- amorphous InGaZnO4 (cooled at 270 K/ps), Zn atom (bonded to 4 O at 1.89 to 2.03 Å), defect-free, quenched sample 6: LAK on r2SCAN geometries (remark: such values missed their lab check; a learned potential made the glass) quadrupole coupling C_Q of ⁶⁷Zn -19.9 MHz